DFT results

InGaZnO4 (P2/m), Co on Ga's site, Ga and Zn ordered in rows, charge +1, spin 3/2, about Cs symmetry, nucleus: O with 1 Ga at 1.93 Å, 1 Co at 1.96 Å and 2 Zn at 2.03 Å, 1.96 Å from the atom with the most spin
functional: HSE06
remark: the ground state is unsure
¹⁷O A-tensor eigenvalue of smallest magnitude: -4.95 MHz
¹⁷O HFC principal value Aii (second largest in magnitude): 5.64 MHz
¹⁷O A-tensor eigenvalue of largest magnitude: -6.07 MHz
core spin-polarisation contribution to A_iso(¹⁷O): -3.55 MHz

B4 ZnO, Cu-vacancy pair (CuZn–VZn), charge 0, spin 3/2, about C1 symmetry, nucleus: O with 1 Cu at 1.82 Å and 2 Zn at 1.95 Å, 1.82 Å from the atom with the most spin
functional: HSE06
remark: sensitive to the k-mesh
¹⁷O A-tensor eigenvalue of smallest magnitude: 4.92 MHz
¹⁷O HFC principal value Aii (second largest in magnitude): 11.3 MHz
¹⁷O A-tensor eigenvalue of largest magnitude: -52.9 MHz
core spin-polarisation contribution to A_iso(¹⁷O): 20.6 MHz

monoclinic HfO2 (P21/c), Si-vacancy pair (SiHf–VO), charge -1, spin 1/2, on the O site with 3 Hf at a mean 2.08 Å, about C1 symmetry, nucleus: O with 3 Hf at 2.06 to 2.11 Å, 2.83 Å from the atom with the most spin
functional: HSE06
¹⁷O A-tensor eigenvalue of smallest magnitude: -33.0 MHz
¹⁷O HFC principal value Aii (second largest in magnitude): -33.1 MHz
¹⁷O A-tensor eigenvalue of largest magnitude: -44.9 MHz
core spin-polarisation contribution to A_iso(¹⁷O): 2.52 MHz

monoclinic ZrO2, As dopant on an O site (AsO), charge +2, spin 1/2, on the O site with 3 Zr at a mean 2.09 Å, about C1 symmetry, nucleus: O with 4 Zr at 2.05 to 2.34 Å, 2.57 Å from the atom with the most spin
functional: HSE06
remark: this charge is never the stable one
¹⁷O A-tensor eigenvalue of smallest magnitude: -9.92 MHz
¹⁷O HFC principal value Aii (second largest in magnitude): -10.1 MHz
¹⁷O A-tensor eigenvalue of largest magnitude: -20.9 MHz
core spin-polarisation contribution to A_iso(¹⁷O): 2.63 MHz

alpha-quartz SiO2 (P3221), Hf on Si's site next to a vacancy of O, charge -1, spin 1/2, about C1 symmetry, nucleus: O with 2 Si at 1.60 to 1.62 Å, 3.58 Å from the atom with the most spin
functional: HSE06
remark: a lower, rearranged state exists
¹⁷O A-tensor eigenvalue of smallest magnitude: -10.9 MHz
¹⁷O HFC principal value Aii (second largest in magnitude): -11.1 MHz
¹⁷O A-tensor eigenvalue of largest magnitude: -14.2 MHz
core spin-polarisation contribution to A_iso(¹⁷O): 0.49 MHz

sapphire (Al2O3), F dopant on an O site (FO), charge 0, spin 1/2, about C2 symmetry, nucleus: O with 4 Al at 1.82 to 2.03 Å, 1.99 Å from the atom with the most spin, mean of 2 alike
functional: HSE06
remark: this charge is never the stable one
¹⁷O A-tensor eigenvalue of smallest magnitude: -146 MHz
¹⁷O HFC principal value Aii (second largest in magnitude): -146 MHz
¹⁷O A-tensor eigenvalue of largest magnitude: -176 MHz
core spin-polarisation contribution to A_iso(¹⁷O): 5.21 MHz

rutile GeO2, Al dopant on a Ge site (AlGe), charge 0, spin 1/2, about Cs symmetry, nucleus: O with 3 Ge at 1.89 to 1.90 Å, 2.66 Å from the atom with the most spin, mean of 2 alike
functional: HSE06
¹⁷O A-tensor eigenvalue of smallest magnitude: 2.30 MHz
¹⁷O HFC principal value Aii (second largest in magnitude): 2.66 MHz
¹⁷O A-tensor eigenvalue of largest magnitude: -12.9 MHz
core spin-polarisation contribution to A_iso(¹⁷O): 3.96 MHz

rutile (TiO2), Mg dopant on a Ti site (MgTi), charge -1, spin 1/2, about Cs symmetry, nucleus: O with 1 Mg at 2.08 Å and 2 Ti at 2.08 to 2.10 Å, with the most spin
functional: HSE06
remark: this charge is never the stable one
¹⁷O A-tensor eigenvalue of smallest magnitude: 81.1 MHz
¹⁷O HFC principal value Aii (second largest in magnitude): 82.5 MHz
¹⁷O A-tensor eigenvalue of largest magnitude: -310 MHz
core spin-polarisation contribution to A_iso(¹⁷O): 112 MHz